DFT results

| Formula | Space group | Method | Remark | Effective mass of electrons [m₀] |
|---|---|---|---|---|
| AgGa2AsTe2 | I-4m2 | hybrid DFT (HSE06) | - | 0.06 |
| triclinic Au₄S₄IBr₃ | P1 | rVV10 | doubtful: the gap is so narrow that the bands may be inverted | 0.47 |
| triclinic InAlY₂I₈ | P-1 | DFT (LDA) | doubtful: the gap is so narrow that the bands may be inverted | 0.77 |
| tetragonal Na₃H₂At | I4/mmm | WC | - | 0.45 |
| CdHgZn6Te8 | P3m1 | DFT (r2SCAN) | - | 0.09 |
| monoclinic Al₂Cs₂N₂S | C2/m | TM | - | 0.54 |
| rhombohedral Ga₂MgAs₂O₇ | R32 | TASK | - | 1.65 |
| monoclinic GaNa₄I₅ | C2/m | DFT-PBEsol | doubtful | 0.51 |
| VInSbF6 | P3 | r²SCAN+rVV10 | - | 0.77 |
| orthorhombic AlGaNP | Pmc2₁ | SCAN+rVV10 | - | 0.28 |
| monoclinic Sn₂ZnPb₃S₆ | C2/m | DFT-PBEsol | - | 0.14 |
| hexagonal AcNaTe₂ | P6₃/mmc | DFT-PBEsol | - | 0.45 |